Y6As2PTe3 [P-1], neutral P-on-As antisite, 36-atom cell, from the pure elements
functional: r²SCAN+D3(BJ)
defect formation enthalpy ΔH_f: -0.19 eV

ZrIn2Al [I4/mmm], neutral Zr-on-In antisite, 36-atom cell, from the pure elements
functional: HSE06
remark: doubtful: it includes the strain energy of another functional's geometry
defect formation enthalpy ΔH_f: 0.72 eV

Hf4Bi2AsP [P-3m1, no. 164], neutral native P interstitial (P(i)), 32-atom simulation cell, with respect to the elemental phases
functional: PBEsol
defect formation enthalpy ΔH_f: 2.40 eV

Ta3IrRh2 [P4/mmm, no. 123], neutral Ta vacancy (V(Ta)) (next to 4 Ir, 4 Rh and 4 Ta), 24-atom simulation cell, with respect to the elemental phases
functional: SevenNet-l3i5 (machine-learned potential)
defect formation enthalpy ΔH_f: 1.62 eV

V2TaNbO8 [Immm, no. 71], neutral vanadium vacancy (Vac(V)), 36-atom simulation cell, with respect to the elemental phases
functional: r2SCAN
remark: doubtful: the run may have ended in a false, metastable or unconverged electronic or spin state
defect formation enthalpy ΔH_f: 4.40 eV

In2AlAsSb2 [Pm, no. 6], neutral Sb-on-In antisite defect (Sb(In)) (site 4 of 4), 24-atom simulation cell, with respect to the elemental phases
functional: PBEsol
defect formation enthalpy ΔH_f: 1.30 eV

SrIr2Si2 [I4/mmm, no. 139], neutral Si vacancy (V(Si)), 45-atom simulation cell, with respect to the elemental phases
functional: r²SCAN+SOC
remark: doubtful: it includes the strain energy of another functional's geometry
defect formation enthalpy ΔH_f: 3.38 eV

BaAg2GeSeTe3 [P1, no. 1], neutral Ag vacancy (V(Ag)) (site 1 of 2), 32-atom simulation cell, with respect to the elemental phases
functional: MS0
remark: doubtful: it includes the strain energy of another functional's geometry
defect formation enthalpy ΔH_f: 0.30 eV